First-principles data

We ran r²SCAN on tetragonal Mg4Pd5Pt4 (I4/m) and found that its Vzz(Mg) is -0.53 ×10²¹ V/m², its quadrupole asymmetry parameter for magnesium is 0.64, its magnitude of the Mg quadrupole coupling constant is 2.54 MHz and its highest ν_NQR(Mg) is 0.713 MHz.

When K2TlNi3F12 (R-3m) is calculated with r2SCAN+U, the per-atom electron population of the occupied K(3p) states is 6.0, the centre of gravity of the occupied K 3p states with respect to the Fermi energy is -11.67 eV, the per-atom electron population of the occupied Tl(6s) states is 0.7, the centre of gravity of the occupied Tl 6s states with respect to the Fermi energy is -6.12 eV, the per-atom electron population of the occupied Tl(6p) states is 0.5 and the centre of gravity of the occupied Tl 6p states with respect to the Fermi energy is -4.05 eV.